{"compound": "Si dangling bond backed by two Si and one Ge near the interface of the HfO2/SiO2 stack on Si0.75Ge0.25(001) strained to Si", "system": "0.4 Å into the Si0.75Ge0.25 from interface 1, the upper (001) face of Si0.75Ge0.25 against SiO2, total charge 0, reaction: among the atoms of Si• + HF, a step that breaks Ge-Si, Hf-F and O-H and forms Si-F and Si-H", "method": "r2SCAN+rVV10", "remark": "one path at one site in one model; not checked against measurements", "reaction energy (final less initial state) [eV]": 0.81}
{"compound": "normal Si-Si bond near the interface between Si(001) and Si4O5N2", "system": "0.1 Å into the amorphous Si4O5N2 from interface 2, total charge 0, reaction: among the atoms of Si-Si + H2O, a step that breaks Si-Si and O-H and forms Si-H, Si-O and Si-H", "method": "r2SCAN+rVV10", "remark": "one path at one site in one model; not checked against measurements", "reaction energy (final less initial state) [eV]": 1.38}
{"compound": "threefold-coordinated As with a dangling bond (bonded to one Al, one Ga and one In) near the interface of Al2O3 on As-terminated (001) In0.5Ga0.5As", "system": "1.0 Å into the In0.5Ga0.5As from interface 2, the lower As-terminated (001) face of In0.5Ga0.5As against Al2O3, total charge +1, reaction: As-H + H on an anion → bare As + H2", "method": "r²SCAN", "remark": "one path at one site in one model; the bonds that change differ from those named; an end point may not be fully relaxed; the path dips below its start; not checked against measurements", "reaction energy (final less initial state) [eV]": 0.46}
{"compound": "near-interface Ga dangling bond with three N back-bonds at SiO2/GaN(1-100)", "system": "0.7 Å into the GaN from interface 1, total charge 0, reaction: Ga• + H2 → Ga-H + H", "method": "RPBE", "remark": "one path at one site in one model; the end was held apart, and is no minimum; not checked against measurements", "reaction energy (final less initial state) [eV]": 1.09}
{"compound": "V_O defect in the interface region of a-HfO2 on a-InGa3Zn2O8", "system": "0.1 Å into the amorphous HfO2 from interface 2, total charge +2, reaction: H in the O vacancy + H on a nearby anion → the vacancy + H2", "method": "HISS", "remark": "one path at one site in one model; an end point may not be fully relaxed; the end is hardly a minimum; the reactants have a lower arrangement; not checked against measurements", "reaction energy (final less initial state) [eV]": 0.47}
{"compound": "interfacial Si dangling bond (O₂Si back-bonds) at the Si(110)/SiO2 interface", "system": "1.4 Å into the amorphous SiO2 from interface 1, total charge 0, reaction: Si• + H2O → Si-OH + H", "method": "LC-ωPBE", "remark": "one path at one site in one model; the released atom ends up bonded, not free; an end point may not be fully relaxed; the path dips below its start; not checked against measurements", "reaction energy (final less initial state) [eV]": -0.50}
{"compound": "O vacancy near the interface of monoclinic-phase HfO2(001) on an amorphous SiO2 layer", "system": "0.6 Å into the amorphous SiO2 from interface 1, total charge 0, reaction: the O vacancy + H2 → 2 H on its cations", "method": "r²SCAN", "remark": "one path at one site in one model; not checked against measurements", "reaction energy (final less initial state) [eV]": -1.49}
{"compound": "SiO2 on Si0.75Ge0.25(001) coherently strained to Si", "system": "Si dangling bond (backed by two Si and one Ge, a model of the Pb1 centre) near the interface, 1.0 Å into the Si0.75Ge0.25 from interface 1, total charge 0, reaction: Si-H + HF → Si-F + H2", "method": "RPBE", "remark": "one path at one site in one model; the reactants have a lower arrangement; the products have a lower arrangement; not checked against measurements", "reaction energy (final less initial state) [eV]": 0.18}
{"compound": "N3≡Ga• dangling bond near the Si3N4/GaN polar-face interfaces", "system": "0.6 Å into the GaN from interface 1, the Ga face, (0001), of GaN against Si3N4, total charge 0, reaction: among the atoms of Ga-H + HF, a step that breaks Ga-H, Ga-F, Si-F and N-H and forms Ga-F and H-H", "method": "HSE", "remark": "one path at one site in one model; not checked against measurements", "reaction energy (final less initial state) [eV]": 0.56}
{"compound": "N dangling bond bonded to two Ga and one Al, close to the interface of Si3N4 on polar Al0.25Ga0.75N faces", "system": "0.9 Å into the Al0.25Ga0.75N from interface 2, the N face, (000-1), of Al0.25Ga0.75N against Si3N4, total charge 0, reaction: N• + H2 → N-H + H", "method": "HISS", "remark": "one path at one site in one model; the released atom ends up bonded, not free; an end point may not be fully relaxed; the path dips below its end; not checked against measurements", "reaction energy (final less initial state) [eV]": -0.56}
{"compound": "a regular Al-O bond near the interface of Al2O3 on Al0.25Ga0.75N(0001)", "system": "1.6 Å into the amorphous Al2O3 from interface 1, the Ga face, (0001), of Al0.25Ga0.75N against Al2O3, total charge 0, reaction: among the atoms of Al-O + H2O, a step that breaks Ga-O, O-Al, O-Al, Al-O and O-H and forms Ga-O, Al-O, O-H, O-Al, Al-O, Al-O and Al-O", "method": "r2SCAN+rVV10", "remark": "one path at one site in one model; not checked against measurements", "reaction energy (final less initial state) [eV]": -0.65}
{"compound": "V_O defect in the interface region of a-SiO2 on a-InGaZnO4", "system": "0.8 Å into the amorphous InGaZnO4 from interface 1, total charge +2, reaction: among the atoms of H in the O vacancy + H on a nearby anion, a step that breaks In-O, Zn-O, Zn-O, O-H and Si-H and forms Ga-O, In-O, Zn-O, O-H and Si-H", "method": "HISS", "remark": "one path at one site in one model; an end point may not be fully relaxed; may include a change elsewhere in the stack; the path dips below its start; the reactants have a lower arrangement; not checked against measurements", "reaction energy (final less initial state) [eV]": -0.73}
{"compound": "near-interface Si dangling bond with three Si back-bonds at HfSiO4/Si(001)", "system": "0.6 Å into the Si from interface 1, the upper (001) face of Si against HfSiO4, total charge 0, reaction: Si• + H2O → Si-OH + H", "method": "HSE", "remark": "one path at one site in one model; the released atom ends up bonded, not free; an end point may not be fully relaxed; the path dips below its start; the path dips below its end; the reactants have a lower arrangement; the products have a lower arrangement; not checked against measurements", "reaction energy (final less initial state) [eV]": 0.16}
{"compound": "host In-O bond close to the interface of an amorphous Al2O3 film on amorphous InGaZn4O7", "system": "2.0 Å into the amorphous InGaZn4O7 from interface 2, total charge 0, reaction: In-O + H2O → In-OH + H-O", "method": "RPBE", "remark": "one path at one site in one model; not checked against measurements", "reaction energy (final less initial state) [eV]": 0.45}
{"compound": "•N≡Ga3 center near the interface of Al2O3 on GaN(0001)", "system": "1.1 Å into the GaN from interface 2, the N face, (000-1), of GaN against Al2O3, total charge +1, reaction: among the atoms of N-H + H on an anion, a step that breaks N-H and O-H and forms N-H, Al-O and O-H", "method": "HISS", "remark": "one path at one site in one model; the reactants have a lower arrangement; not checked against measurements", "reaction energy (final less initial state) [eV]": -0.88}
{"compound": "near-interface Si dangling bond with three Si back-bonds at Al2O3/Si(001)", "system": "0.9 Å into the Si from interface 1, the upper (001) face of Si against Al2O3, total charge 0, reaction: Si• + HF → Si-F + H", "method": "r²SCAN", "remark": "one path at one site in one model; the start was held apart, and is no minimum; the released atom ends up bonded, not free; the path dips below its start; not checked against measurements", "reaction energy (final less initial state) [eV]": 0.08}
{"compound": "threefold-coordinated Ge atom bonded to two Ge and one O, close to the Al2O3/Ge(001) interface", "system": "0.3 Å into the Ge from interface 2, the lower (001) face of Ge against Al2O3, total charge 0, reaction: Ge• + H2 → Ge-H + H", "method": "RPBE", "remark": "one path at one site in one model; the released atom ends up bonded, not free; an end point may not be fully relaxed; the path dips below its start; not checked against measurements", "reaction energy (final less initial state) [eV]": 0.45}
{"compound": "(Ge)(O)(Si)Si dangling-bond center, with the DB on the central Si, near the SiO2/Si0.5Ge0.5(001) interface (Si0.5Ge0.5 coherently strained to Si)", "system": "0.7 Å into the Si0.5Ge0.5 from interface 2, total charge +1, reaction: among the atoms of Si-H + H on an anion, a step that breaks O-H and forms H-H", "method": "HISS", "remark": "one path at one site in one model; the H2 is bound to the site; the same calculation in HSE06 missed its lab check", "reaction energy (final less initial state) [eV]": 0.19}